Calculated properties

Compound	Symmetry	Case	Theory	Remark	Result
Ti4RuFe3 intermetallic	I4/mmm	-2.25% (001) biaxial strain	GGA-PBEsol	-	theoretical band gap 0.00 eV
aluminum niobium oxide (Al3NbO7)	Pnma	-	HSE06	-	cell volume per atom 12.8 A^3/atom
ordered Ta0.25Nb0.75As0.25P0.75	Cm	P = 10 GPa	PET-OMat-S (machine-learned potential)	-	cell volume per atom 15.7 A^3/atom
SbNO2F6	Cmmm	P = 4 GPa	PET-OMat-S+D3(BJ) (machine-learned potential)	-	cell volume per atom 12.3 A^3/atom
nickel gallium selenide (Ni5GaSe2)	I4/mmm	(001) plane strained biaxially by -3%, remaining dimensions unchanged	vdW-DF-cx	-	D(E) averaged from about 0.2 eV below to about 0.2 eV above EF 0.490 states/eV per atom
zirconium molybdate	P-3m1	+2% [1-100] uniaxial strain, lateral dimensions fixed	AK13	doubtful	hole eff. mass (directional harmonic avg.) 5.458 m₀
barium silver aluminum telluride (BaAg2AlTe4)	I-42m	-	HSE06	-	cell volume per atom 32.0 A^3/atom
Sr2In6Sn intermetallic	P-3m1	-	MACE-MPA-0 (machine-learned potential)	-	C44 6.15 GPa; ν (Hill average) 0.424; speed of sound (longitudinal, polycrystalline) 2.421 km s⁻¹; polycrystalline shear wave velocity 0.877 km s⁻¹; θD from the mean sound velocity 95.54 K